Within r2SCAN, a defect pair of a Hf dopant on an Al site and a F dopant on an O site (HfAl–FO) in α-Al2O3 (most favourable atomic arrangement for each defect charge) (remark: not checked against measurements) is found to have a defect relaxation volume for q = 0 of 18.0 Å^3, a dE_f/dε for biaxial strain in the (001) plane, tension positive, q = 0 of -535 meV/%, a strain sensitivity of the defect formation energy under [100] uniaxial tensile stress, signed minimum over orientations (q = 0) of -198 meV/% and a strain derivative of the defect formation energy for uniaxial stress along [100] (tensile strain positive), charge state 0, maximum over defect orientations of -171 meV/%.
A defect pair of a H interstitial defect and a La dopant on a Hf site (H_i–La_Hf) in m-HfO2 (most favourable atomic arrangement for each defect charge) was studied in r2SCAN (remark: not checked against measurements), where its relaxation volume (charge state -2, electron reservoir at the VBM) equals 17.0 Å^3, its Ω_rel for q = -2 with EF at the conduction-band minimum equals 15.2 Å^3, its dΔE_f/dε for (001) in-plane biaxial strain (positive in tension), q = -2, εF = 0 at the VBM equals -255 meV/% and its linear coefficient of E_f(ε) for uniaxial stress in the [100] direction, ε > 0 in tension, charge state -2, εF at the VBM equals -133 meV/%.